ωB97M-V without VV10//ωB97X-D3(BJ) gives gaseous SiFI3 (name: fluorotriiodosilane) (remark: not checked against measurements) an orientationally averaged static electronic polarizability of 19.0 Å³.
LAK gives orthorhombic HfRhGe (Pnma, No. 62) (r2SCAN structure, axes b < a < c) an areal ballistic conductance for transport normal to the (001) plane of 0.481 ×10¹⁵ S/m², an areal ballistic conductance for transport normal to the (100) plane of 0.379 ×10¹⁵ S/m², an areal ballistic conductance for transport normal to the (010) plane of 0.463 ×10¹⁵ S/m², an areal ballistic conductance for transport normal to the (110) plane of 0.445 ×10¹⁵ S/m², an areal ballistic conductance for transport normal to the (101) plane of 0.443 ×10¹⁵ S/m² and an areal ballistic conductance for transport normal to the (011) plane of 0.480 ×10¹⁵ S/m².
r2SCAN+rVV10//rev-vdW-DF2 predicts that the reaction SiF* → F* + Si* on Si-terminated Mo5Si3(110) (remark: the same calculation in rev-vdW-DF2 missed its lab check; the saddle has no imaginary mode on a rigid slab) has an activation energy (Ea) relative to the adsorbed reactant state of 1.30 eV.
DFT (r2SCAN) predicts that an In atom (bonded to 5 O and 1 H; to 6 O without the defect; 1.97 Å from the defect) at interstitial H (charge -1; as H on metal; nearest metals Zn at 1.7 Å, In at 2.0 Å, In at 3.0 Å, Zn at 3.1 Å and In at 3.5 Å) in amorphous In-Ga-Zn oxide (In:Ga:Zn = 5:1:3) (remark: not checked against measurements; a learned potential made the glass; usually not the lowest form at this charge; without the cell's charged background, about 0.2 eV higher per unit of positive charge; with the core hole its sign may differ) has an In 1s binding energy shift without final-state effects, relative to the In average in the defect-free film of 0.08 eV and an initial-state chemical shift of the In 1s XPS binding energy from the same atom's defect-free value of 0.10 eV.
DFT (r2SCAN) predicts that nitrogen at the coincidence-lattice interface between the (111) face of Rh and the (0001) face of Ti (one solute atom per 1.00 nm², matched at 16:13 surface cells, rotated by 13.9°, Ti strained by 1.6% and 1.6%) (remark: not checked against measurements; an idealized interface, with no sites tried inside the Ti; a lower, rearranged form isn't counted; the conductor would break within itself first) has a free-surface segregation energy from an interstitial site in bulk Rh (negative if bound) (solute on the Ti fracture surface) of -4.79 eV.
ωB97M-V//r2SCAN+rVV10 gives the reaction Ga* + 3 F* + HCl(g) → Ga vacancy + GaF2Cl(g) + HF(g) at a top Ga atom (originally bonded to 5 F) on amorphous GaF3 (1.39 nm² cell) (remark: r2SCAN+rVV10 missed its lab check on which materials etch; one site of one small amorphous model) an overall reaction energy, normalised to the number of atoms removed of 2.55 eV.
CCSD(T)//ωB97X-D3(BJ) gives the negative-ion formation pathway Sn(CF3) + e⁻ → CF3⁻ + Sn in the gas phase (remark: not checked against measurements; an atom's spin-orbit lowering may be too small) a thermochemical threshold at 0 K of 0.53 eV.
ωB97M-V//ωB97X-D3(BJ) predicts that the gas-phase dissociation SbH2(NMe2)⁺ → SbH(NMe2)⁺ + H (remark: not checked against measurements) has a D(0 K) of 1.85 eV.
transition-state theory on r2SCAN+rVV10 gives the reaction [C5HF6O2]* + HfCp(NMe2)3 → NMe2* + [C5HF6O2]Hf(C5H5)(NMe2)2* (HfCp(NMe2)3 = (cyclopentadienyl)tris(dimethylamido)hafnium) at a full inhibitor layer of hexafluoroacetylacetone (enol) (bound by Hhfac → C5HO2F6* + ½ H2; 2.7 per nm²), less one molecule per cell, on bare (111) face of copper (1.48 nm² cell, gas at 10 Pa) (remark: not checked against measurements; with estimated vibrations) a log10 A (s⁻¹), reaction from the adsorbed state, 250 °C of 12.7 and a log10 of the rate constant from the adsorbed state in s⁻¹ at 250 °C of 1.9.
r2SCAN + Boltzmann transport with a constant mean free path gives cubic LiPdAl2 (Fm-3m, No. 225) (r2SCAN structure) (remark: not checked against measurements) a transverse orbital magnetoresistance ratio averaged over three axes for field times mean free path of 100 T nm of 0.71 %, a transverse orbital magnetoresistance ratio averaged over three axes for field times mean free path of 1000 T nm of 19 %, a longitudinal orbital magnetoresistance Δρ/ρ at Bℓ = 100 T nm, averaged over three axes of 0.36 % and a longitudinal orbital magnetoresistance Δρ/ρ at Bℓ = 1000 T nm, averaged over three axes of 15 %.
r2SCAN+rVV10 gives the band of the Si-O stretch of OH bonded to Si (4 modes per cell) on OH/H-terminated Si(100)-(2×1) (one of each per dimer, all OH on the same side of the dimer row) (1.2 nm² cell) a lowest harmonic normal-mode frequency within the band of 800 1/cm and a ν̃_harm of the band's highest-wavenumber component of 829 1/cm.
DFT (LDA) predicts that cation-codoped polar orthorhombic ZrO2 containing Sc (6.25% of cation sites) and Ta (6.25% of cation sites) (stress-free, one quasi-random Zr28Sc2Ta2O64 cell, uniform polarization reversal through the tetragonal structure) (remark: not checked against measurements) has a ferroelectric switching energy barrier of 42.4 meV per formula unit, a ΔE between final and initial polarization states, E_final − E_initial, with dopants kept on their original sites of -0.8 meV per formula unit and a Ps = ΔP/2 along the c axis of 56.9 μC/cm².
harmonic transition-state theory on optB88-vdW//rev-vdW-DF2 predicts that the reaction CoCl2* + SiI3* → CoCl* + SiClI3* on Si-terminated CoSi2(111) (remark: the same calculation in rev-vdW-DF2 missed its lab check on barriers; further bonds break past the saddle) has a log10(kf/s⁻¹) at 200 °C, per site at unit coverages of 4.3, a log10(kf/s⁻¹) at 300 °C, per site at unit coverages of 5.8, a log10(kf/s⁻¹) at 400 °C, per site at unit coverages of 6.9 and a log10 of the reverse rate constant in s⁻¹ at 300 °C, per site at unit coverages of 12.8.
DFT (r2SCAN) predicts that a complex of Al incorporated on the Hf sublattice and H in an interstitial position in monoclinic HfO2 (P21/c, No. 14) (charge 0, C1 symmetry, atom: the defect's H, with 1 O and 1 Hf as neighbours) has a highest local vibrational mode (LVM) frequency with only this atom allowed to move of 3521 1/cm, an Einstein-oscillator wavenumber ν̃_E for one atom vibrating along its second-stiffest axis in an otherwise rigid lattice of 954 1/cm and a single-atom vibrational frequency in the softest direction with all other atoms frozen of 551 1/cm.
r2SCAN+rVV10 predicts that a C atom (bonded to 3 H and N; one of 2 alike) of intact adsorbed SiMe3(NMe2) on α-cristobalite SiO2(101) with 4.9 F per nm² (coverage 0.61 per nm²) has a bond distance R(C–H) of 1.09 Å, a bond distance R(C–N) of 1.49 Å and a height along the surface normal, measured from the adsorbate-free slab's topmost heavy atom of 1.1 Å.
PBEsol + Landauer transport gives Co substituting for Al at the Σ3 (111)[1-10] symmetric tilt grain boundary in CsCl-type NiAl (3.52 solute atoms per nm²) (remark: the same calculation in r2SCAN missed its lab check on pure metals' clean boundaries; what a magnetic solute adds depends strongly on the functional; may not be converged) a spin-up specific resistance of 1.97 fΩ m² and a RA of the spin-down channel alone of 3.00 fΩ m².